- indium sulfide (In2S3), Br_{S} defect (site 3 of 3) in a sheet, site fraction 1/12: r2SCAN meta-GGA (remark: doubtful) vacuum work function 4.25 eV
- Rh-Pd-Ag-In compound RhPdAgIn (space group No. 216), (110) surface plane, film thickness 6.7 Å: r2SCAN meta-GGA vacuum work function 4.68 eV
- RhPt4 (space group I4/m), (110) surface, 13.1 Å film: DFT (PBEsol) vacuum work function 5.35 eV
- Sc6SbSe5 (010) (space group No. 12), film thickness 17.4 Å: HSE12s vacuum work function 3.03 eV
- Ba-Sr-Ca compound Ba4Sr2Ca3 (space group No. 12), (010) surface plane, film thickness 9.3 Å: DFT (PBEsol) vacuum work function 2.49 eV
- Ca-Pd-Bi compound Ca2Pd2Bi (space group No. 127), (100) surface plane, film thickness 3.9 Å: r2SCAN+rVV10+SOC vacuum work function 2.89 eV
- Ir-Cu compound IrCu3 (space group No. 129), (100) surface plane, film thickness 6.7 Å: r2SCAN meta-GGA vacuum work function 4.63 eV
- Fe-Ga compound Fe7Ga3 (space group No. 12), (110) surface plane, film thickness 10.5 Å: r2SCAN meta-GGA vacuum work function 4.28 eV
- Nb3C2 (niobium carbide) (space group No. 167), (0001) surface plane, film thickness 10.0 Å: DFT (PBEsol) vacuum work function 4.83 eV
- In4GaTe3Se2 (11-20) (space group No. 166), film thickness 8.4 Å: r2SCAN meta-GGA vacuum work function 4.49 eV
- face-centered cubic platinum (311), film thickness 7.1 Å: r2SCAN+SOC vacuum work function 5.61 eV [experimental value: Pt (Fm-3m): work function 5.3 eV (in vacuum)]
- Ba-Pt-Zn compound BaPt2Zn4 (space group No. 136), (100) surface plane, film thickness 7.9 Å: r2SCAN meta-GGA vacuum work function 3.83 eV
- MgLaRhGe2 (space group I-4m2), (100) surface, 8.3 Å film: DFT (PBEsol) vacuum work function 3.39 eV
- WMoAl2N4 (tungsten molybdenum aluminum nitride) (space group No. 156), (11-20) surface plane, film thickness 7.5 Å: r2SCAN+SOC vacuum work function 3.73 eV
- Ba4SnP (barium tin phosphide) (space group No. 123), (101) surface plane, film thickness 13.7 Å: HSE06 hybrid DFT vacuum work function 1.67 eV
- Sc5GeS4 (110) (space group No. 87), film thickness 11.7 Å: HSE06 hybrid DFT vacuum work function 2.47 eV
- Ca-Pd-Ag compound Ca5PdAg4 (space group No. 123), (110) surface plane, film thickness 10.2 Å: DFT (PBEsol) vacuum work function 2.80 eV
- Y5Au4Al (space group P4/mmm), (101) surface, 13.9 Å film: r2SCAN+SOC vacuum work function 3.57 eV
- Au2GaSb (space group I-42d), (110) surface, 9.6 Å film: r2SCAN meta-GGA (remark: doubtful: the cell's symmetry or starting geometry may have kept it from a lower structure) vacuum work function 4.70 eV
- Cr-Pd-Au compound CrPd2Au6 (space group No. 12), (010) surface plane, film thickness 7.9 Å: r2SCAN+rVV10 (remark: not the ground state) vacuum work function 4.96 eV
- Ru-Zn compound RuZn4 (space group No. 87), (110) surface plane, film thickness 13.2 Å: DFT (PBEsol) vacuum work function 3.63 eV
- Sr-Rh-Zn compound SrRhZn, thin film exposing the (100) face, thickness: approx. 9 Å, indexing: ordered cell, substitution: Ru for outermost Rh: HSE06 hybrid DFT (remark: doubtful) vacuum work function 2.16 eV
- Ti-Au-Al compound TiAuAl, thin film exposing the (11-20) face, approx. thickness 11 Å, Sn instead of the outermost Al: v2-sregTM vacuum work function 4.51 eV
- Ta-Co compound Ta2Co (space group No. 140), (100) surface plane, film thickness 9.1 Å: HSE06 hybrid DFT vacuum work function 3.64 eV
- InGaAsSb (space group P4mm), (110) surface, 8.1 Å film: TM vacuum work function 4.09 eV
- Zr-Nb-Bi compound Zr2NbBi (space group No. 123), (110) surface plane, film thickness 7.8 Å: HSE06 hybrid DFT vacuum work function 4.06 eV
- Au-Cu-In compound Au2Cu3In (space group No. 189), (10-10) surface plane, film thickness 12.7 Å: r2SCAN meta-GGA vacuum work function 4.79 eV
- Cu-Bi compound CuBi, ultrathin sheet: r2SCAN meta-GGA vacuum work function 3.83 eV
- Ta-Nb-Rh compound Ta3Nb4Rh (space group No. 123), (110) surface plane, film thickness 11.5 Å: DFT (PBEsol) vacuum work function 4.60 eV
- NpSe (space group Fm-3m), (110) surface, 8.0 Å film: DFT-LDA vacuum work function 3.25 eV
- MgZrRhIn (space group F-43m), (110) surface, 4.6 Å film: r2SCAN+SOC vacuum work function 3.86 eV
- HfTa4Si3 (hafnium tantalum silicide) (space group No. 140), (101) surface plane, film thickness 9.0 Å: r2SCAN meta-GGA vacuum work function 4.11 eV